Q: What does r2SCAN+rVV10//rev-vdW-DF2 give for the reaction Ni(EtCp)* → Ni* + (EtCp)* on Si-terminated NiSi2(111) (remark: the same calculation in rev-vdW-DF2 missed its lab check)?
A: The barrier height from the adsorbed reactant to the transition state is 0.81 eV.

Task: estimate the RPBE//rev-vdW-DF2 result for the reaction of Ru(acac)2* with O* to form Ru(CH3C(O)CHC(CH2)O)(acac)* and OH* on the Ru(0001) surface (acac: acetylacetonate).
Answer: ΔE‡ from the separately adsorbed reactants 1.03 eV

Q: What does PBEsol + Boltzmann transport give for LiPt7 in Fm-3m (remark: the same calculation in r2SCAN missed its lab check)?
A: The phonon-limited electrical resistivity at 295 K is 9.21 μΩ-cm, the phonon-limited electrical resistivity at 373 K is 11.7 μΩ-cm and the phonon-limited electrical resistivity at 673 K is 20.4 μΩ-cm.

Task: estimate the optB88-vdW//rev-vdW-DF2 result for the reaction MoCp2Cl2* → MoCpCl2* + (Cp)* on Mo(110) (remark: this method puts whole depositions too far uphill).
Answer: reaction energy at infinite separation of the adsorbed species -2.91 eV

Task: estimate the HSE result for a Ru_i center in Si (charge 0, spin 1, about Td symmetry, nucleus: Si with 4 Si at 2.35 to 2.36 Å, 5.93 Å from the atom with the most spin, mean of 12 alike) (remark: the isotropic part lacks core polarization).
Answer: eigenvalue of A(²⁹Si) closest to zero -1.79 MHz, median-magnitude eigenvalue of A(²⁹Si) -1.81 MHz and largest-magnitude principal value of the ²⁹Si hyperfine tensor -2.68 MHz

Task: estimate the ωB97M-V/SMD//B3LYP-D4 result for the aqueous cleavage of the Si-Cl bond of Si(OSiH3)3-Cl (a cluster model of SiO2 with leftover Cl) by acid hydrolysis with H3O⁺ (explicit solvation by 3 further H2O, 1 mol dm⁻³ etchant, by an associative mechanism) (remark: this method missed its lab check; probably too high, as the hydronium must stay beside the bond).
Answer: E_el(reactant complex) − E_el(separated reactants) -29.4 kJ/mol, electronic energy change from the separated reactants to the first transition state (forming the Si-O bond) -3.5 kJ/mol, electronic energy of the adduct intermediate relative to the separated reactants -13.0 kJ/mol, electronic energy of TS2 (Si-Cl bond cleavage and H transfer) relative to the separated reactants -9.8 kJ/mol and ΔE_el(separated reactants → product complex) -39.1 kJ/mol

Q: What does transition-state theory on rev-vdW-DF2//r2SCAN+rVV10 give for the reaction Si2H5* → SiH2* + SiH3* (decomposition of an adsorbed fragment; the group's SiH3 moves to a surface Ge atom that is three or more bonds from its site, and its Si atom bonds to a surface Ge atom that is two bonds from its site) at the two atoms of one dimer (Ge-Si2H5 and Ge-H) on otherwise clean Si(001)-2×1, with its top layer of Ge (2.36 nm² cell) (remark: r2SCAN+rVV10 missed its lab check on barriers; a lower path may exist; a state with two lone dangling bonds may have a lower, spin-polarized form)?
A: The log10 of the rate coefficient for crossing the barrier, in s⁻¹, at 400 °C is -3.0, the log10 of the rate coefficient for crossing the barrier, in s⁻¹, at 600 °C is 0.6, the log10 of the rate coefficient for crossing the barrier, in s⁻¹, at 800 °C is 2.8 and the log10 of the rate coefficient for crossing the barrier, in s⁻¹, at 1000 °C is 4.4.

Q: What does r2SCAN ΔSCF on r2SCAN+rVV10 geometries give for a C atom (in a molecule with no bond to the surface; bonded to 2 H, O and C) of intact adsorbed BuOH on (101) face of alpha-cristobalite SiO2 carrying 4.9 hydroxyls per square nanometre as single silanols (coverage 0.61 × 10¹⁴ cm⁻²) (remark: not checked against measurements)?
A: The core-level C 1s binding-energy shift (relative to C bonded to 2 H, O and C in gaseous BuOH) is 0.19 eV, the initial-state part of the C 1s shift (relative to C bonded to 2 H, O and C in gaseous BuOH) is 0.88 eV and the final-state (screening) part of the C 1s shift (relative to C bonded to 2 H, O and C in gaseous BuOH) is -0.69 eV.

Q: What does LC-ωPBE-D3(BJ)/SMD//B3LYP-D4 with no outer waters give for the reaction of [Y(H2O)8]³⁺ with NO3⁻ in water to give [Y(NO3)(H2O)7]²⁺ and H2O (ligand, in any protonation state: nitrate) (remark: the same calculation in ωB97M-V/SMD missed its lab check; the method's mean absolute error on like measurements is 8.8 log units)?
A: The base-10 logarithm of the binding constant K at 25 °C is 0.7.

Task: estimate the RPBE//rev-vdW-DF2 result for CH adsorbed on Ni-terminated δ-Ni2Si(100) (axes b < a < c) (remark: the same calculation in rev-vdW-DF2 missed its lab check).
Answer: ΔE_form (ref. CH4(g) and H2(g)) 1.99 eV

Q: What does r²SCAN give for a Ga atom (bonded to 4 O; 3.93 Å from the defect) at an O vacancy (charge 0; the missing O was bonded to 1 In, 1 Ga and 2 Zn; nearest metals Ga at 1.5 Å, Zn at 1.7 Å, In at 2.3 Å, Zn at 2.6 Å and Zn at 3.3 Å) in amorphous InGaZnO4 (remark: such values missed their lab check; a learned potential made the glass; the sign means little, as η is near 1)?
A: The ⁷¹Ga quadrupolar coupling constant C_Q is -12.1 MHz and the η_Q is 0.95.

Task: estimate the HSE06-D3(BJ)//r2SCAN+rVV10 result for the reaction O-[C4H12NSi]* + Hf(OtBu)4 → O-Hf(OtBu)3* + [C4H12NSi]OtBu (Hf(OtBu)4 = tetrakis(tert-butoxo)hafnium) at a full inhibitor layer of bis(dimethylamino)dimethylsilane (bound by SiMe2(NMe2)2 + H* → SiC4H12N* + C2H7N; 1.7 per nm²) on a-HfO2 slab with 6.7 surface OH per nm² (supercell area of 1.19 nm²) (remark: not checked against measurements; one patch of a glass that a learned potential made; the separated products may be too high).
Answer: overall reaction energy, separated reactants to separated products -0.51 eV

Q: What does r2SCAN+rVV10 give for tetragonal (P42/nmc) HfO2 with Si on 6.25% of the cation sites (clamped to the polar phase's (001) plane at -2% biaxial strain, in its own lowest orientation, one quasi-random Hf30Si2O64 cell) (remark: this method missed its lab check; the tetragonal cell is distorted, and is tetragonal only on average)?
A: The relative energy with respect to the ferroelectric Pca2_1 film is -27.4 meV per formula unit.

Q: What does scalar-relativistic PBE0 give for an isolated pair of neutral Ni and Sb atoms (lowest electronic state found, relative to the separate atoms) (remark: not checked against measurements)?
A: The interaction energy at a separation of 1.3 Å is 38.19 eV, the interaction energy at a separation of 1.4 Å is 23.78 eV, the interaction energy at a separation of 1.5 Å is 14.58 eV, the interaction energy at a separation of 1.6 Å is 8.486 eV, the interaction energy at a separation of 1.8 Å is 2.033 eV and the interaction energy at a separation of 2 Å is -0.801 eV.

Q: What does LC-ωPBE-D3(BJ)/SMD//B3LYP-D4 give for the aqueous cleavage of the Si-N bond of Si(CH2SiH3)(OH)2-NHSiH3 (a cluster model of SiCN) by F⁻ (3 further explicit waters, etchant at 1 mol/L, associative path) (remark: this method missed its lab check)?
A: The free energy of the pre-reaction complex with respect to the isolated reactants at 25 °C is 26.2 kJ/mol, the relative Gibbs energy of TS1 (Si-F formation, 25 °C, separated reactants taken as zero) is 57.5 kJ/mol, the relative free energy ΔG of the adduct IM1 at 25 °C (separated reactants taken as zero) is 50.4 kJ/mol, the TS2 free energy referenced to the free reactants (H-transfer step, T = 25 °C) is 85.6 kJ/mol, the free energy of intermediate 2 (an adduct) with respect to the isolated reactants at 25 °C is 73.5 kJ/mol and the ΔG_PC relative to isolated reactants (T = 25 °C) is 17.2 kJ/mol.

Q: What does a mean-field microkinetic model on RPBE//rev-vdW-DF2 (worse than guessing on published processes) give for thermal ALD of CoSi2 on Si-terminated CoSi2(111) from Co(tmeda)Cl2, then SiHCl3, then H2 (doses: 10 Pa for 2 s then 100 Pa for 10 s then 100 Pa for 10 s, with 5 s purges, tmeda: tetramethylethylenediamine) (remark: this model missed its lab check; growth from the precursor alone may be false; the precursor already loosens a ligand as it lands; the model has no sink for the precursor's carbon, so any that stays limits growth; some by-products' volatility is assumed; saturation is unsure, as dense layers rebuild the surface; no growth of CoSi2; that may be false, as this functional puts deposition too far uphill)?
A: The net number of Co atoms deposited per unit area per cycle at 100 °C is 0.00 atoms/nm², the net number of Si atoms deposited per unit area per cycle at 100 °C is 0.00 atoms/nm², the net number of Co atoms deposited per unit area per cycle at 200 °C is 0.00 atoms/nm², the net number of Si atoms deposited per unit area per cycle at 200 °C is 0.00 atoms/nm², the net number of Co atoms deposited per unit area per cycle at 300 °C is 0.00 atoms/nm² and the net number of Si atoms deposited per unit area per cycle at 300 °C is 0.00 atoms/nm².

Task: estimate the r2SCAN+rVV10 result for a hexagonal wurtzite Zn0.67Mg0.33O(0001) slab between the N-terminated (111) surfaces of two TiN electrodes shorted together (8-cation-layer monodomain film, minority cations ordered in zigzag chains, sharp interfaces, NaCl-type TiN electrodes strained to the film lattice, layer index increasing in the direction of the polarization) (remark: not checked against measurements; the electrode is strained by up to 6.1%; an electrode reconstructed).
Answer: out-of-plane component of the cation–anion relative polar displacement for cation layer 7 0.62 Å and out-of-plane component of the cation–anion relative polar displacement for cation layer 8 0.67 Å

Task: estimate the CCSD(T)//PBE0-D3(BJ) result for the gas-phase reaction Y(NHtBu)3 → Y(NH2)(NHtBu)2 + Me2C=CH2 (remark: not checked against measurements).
Answer: reaction enthalpy ΔH_r at T = 298 K 67.0 kJ/mol

Q: What does HSE06 on r2SCAN geometries give for an H atom (neighbours In at 1.79 Å (which has 4 O), Zn at 1.92 Å (4 O); nearest O at 2.52 and 2.75 Å) at an O vacancy holding two H (charge +2; as one H on metal and a hydroxyl; the missing O was bonded to 2 In and 1 Zn; nearest metals In at 1.9 Å, Zn at 2.3 Å, In at 2.6 Å, Ga at 2.9 Å and Ga at 3.3 Å) in amorphous In-Ga-Zn oxide (In:Ga:Zn = 3:2:1) (remark: such values missed their lab check, which had only other elements; a learned potential made the glass)?
A: The C_Q (e²qQ/h) of ²H is 0.067 MHz and the η_Q is 0.13.

Q: What does HSE06 (relaxed in HSE06) give for H_O (one H on an O site) in amorphous In-Ga-Zn oxide with In:Ga:Zn = 2:3:1 (Fermi level at the conduction-band minimum, relative to ½O2 and ½H2) (remark: a learned potential made the glass; not checked against measurements; some of its traps are shallow in r2SCAN, and may ionise in a larger cell)?
A: The standard deviation of the defect formation energy across sites (q = -1) is 0.58 eV.

Task: estimate the scalar-relativistic Hartree-Fock result for an isolated system of one neutral fluorine atom and one neutral ruthenium atom (lowest-energy state found, zero impact parameter, as a function of c.m. collision energy) (remark: not checked against measurements).
Answer: distance of closest approach at 1 eV 1.524 Å, distance of closest approach at 3 eV 1.457 Å, distance of closest approach at 10 eV 1.299 Å, distance of closest approach at 30 eV 1.106 Å, distance of closest approach at 100 eV 0.858 Å and distance of closest approach at 300 eV 0.658 Å

Q: What does r²SCAN give for an O atom (bonded to 4 In; 3.50 Å from the defect) at an O vacancy (charge +2; the missing O was bonded to 4 In; nearest metals In at 2.0 Å, In at 2.1 Å, In at 2.3 Å, In at 2.6 Å and In at 3.4 Å) in a-In-Zn-O (cation ratio In:Zn = 2:1) (remark: such values missed their lab check; a learned potential made the glass)?
A: The ¹⁷O NMR quadrupolar coupling parameter C_Q is 1.30 MHz and the η_Q is 0.43.

Q: What does r²SCAN give for an In atom (with a share of the trapped electrons; neighbours O at 2.09, 2.14, 2.14 and 2.28 Å; nearest metal In at 3.08 Å; 1.81 Å from the defect) at an O vacancy holding one H (charge -1; as H on metal; the missing O was bonded to 3 In; nearest metals In at 1.8 Å, In at 1.9 Å, In at 2.2 Å, In at 3.5 Å and In at 3.5 Å) in amorphous In2O3 (remark: not checked against measurements; a learned potential made the glass; it may ionize in a larger cell; metals trap two of the electrons, and in HSE06 such forms are almost never as stable as charge +1; without the cell's charged background, about 0.2 eV higher per unit of positive charge; with the core hole its sign may differ)?
A: The In 1s XPS binding energy shift (initial-state approximation) referenced to the mean of all In sites in the defect-free film is 0.43 eV and the In 1s binding energy shift in the initial-state approximation, relative to the same atom without the defect is 0.77 eV.

Task: estimate the r²SCAN result for the V_O-F_O complex in MgO (charge +1, atom: Mg with 4 O at 2.02 to 2.09 Å and 1 F at 2.25 Å, 2.1 Å from the defect) (remark: leaves out electrons in basins with no nucleus).
Answer: ground-state Bader charge of Mg 1.62 e and defect-induced change in the Bader charge on magnesium -0.05 e

Q: What does HSE give for F on S's site in wurtzite CdS in P63mc (with the pure elements as reservoirs) (remark: not checked against measurements)?
A: The formation energy for E_F in the middle of the band gap is -1.73 eV, the favored charge state for the Fermi level at the gap center is 1 e and the defect formation energy ΔH_D,q (q = +1, E_F = E_V) is -2.85 eV.

Q: What does harmonic transition-state theory on r2SCAN+rVV10//rev-vdW-DF2 give for the reaction RhCp(CO)2* → Rh(CO)2* + (Cp)* on Rh(111) precovered with 5.1 H per nm² (A = 1.57 nm²) (remark: the same calculation in rev-vdW-DF2 missed its lab check on clean surfaces' barriers; only an estimate, as no saddle converged; the slab's lower magnetic state isn't used; may be too fast, as any rise to the separated fragments isn't counted; DFT didn't follow the whole path)?
A: The log10 of the rate constant of the forward reaction in s⁻¹ at 200 °C is 8.1, the log10 of the rate constant of the forward reaction in s⁻¹ at 300 °C is 8.9, the log10 of the rate constant of the forward reaction in s⁻¹ at 400 °C is 9.5 and the log10 of the reactive sticking probability at 300 °C, assuming no blocking by the layer is 0.0.

Task: estimate the ωB97M-V//ωB97X-D3(BJ) result for the gas-phase dissociation SbH2(SMe) → SbH2 + SMe (remark: not checked against measurements).
Answer: dissociation energy at 0 K 2.33 eV

Task: estimate the rev-vdW-DF2//r2SCAN+rVV10 result for MoCl5 adsorbed on a full inhibitor layer of butanoic acid (bound by nPrCOOH + NH2* → C4H7O2* + NH3; 4.3 per nm²), less one molecule per cell, on a-Si3N4 slab terminated by NH2 (4.3 nm⁻²) and NH (4.3 nm⁻²) (supercell area of 1.16 nm²) (remark: not checked against measurements; one patch of a glass that a learned potential made; the slab has a lower form).
Answer: molecular ΔE_ads (negative for binding) -0.84 eV

Task: estimate the r2SCAN+rVV10 result for CF2/Pd(111), clean surface (molecular adsorption, coverage 0.95 nm⁻²).
Answer: shortest adsorbate–surface C–Pd distance 2.00 Å and largest change in C–F bond distance upon adsorption 0.040 Å

Task: estimate the r2SCAN+rVV10 on r2SCAN geometries result for (-111) cleavage of Ga2O3 in C2/m (β-Ga2O3 structure, b < c < a, β = 104°, cleaved between atomic layers 0.30 Å apart, both surfaces O-terminated) (remark: not checked against measurements).
Answer: ideal work of separation to form two surfaces relaxed with (1×1) periodicity 3.51 J m-2, ideal work of separation W_sep to create two unrelaxed surfaces 4.72 J m-2 and σ_max of the rigid traction–separation curve (estimated at the r²SCAN peak position) 35.3 GPa

Q: What does harmonic transition-state theory on RPBE//rev-vdW-DF2 give for the elementary step Ti(CH3)2* → Ti(CH2)(CH3)* + H* over the silicon-terminated (021) facet of C49-phase TiSi2 (axis convention a < c < b) (remark: a bond is so stretched that an adsorbate may be little more than its pieces; the barrier may be far too high, as the path may not begin at the reactant's lowest pose)?
A: The log10 of the rate constant of the forward reaction in s⁻¹ at 200 °C is 5.9, the log10 of the rate constant of the forward reaction in s⁻¹ at 300 °C is 7.1 and the log10 of the rate constant of the forward reaction in s⁻¹ at 400 °C is 8.0.

Task: estimate the r2SCAN+rVV10 result for the reaction MoOF4 → MoF4* + O* on pristine W(110) (supercell area of 1.13 nm²).
Answer: Bader charge on the reacting W atom in the transition state 0.36 e, Bader charge on the reacting Mo atom in the transition state 1.64 e and Bader charge on the reacting O atom in the transition state -1.11 e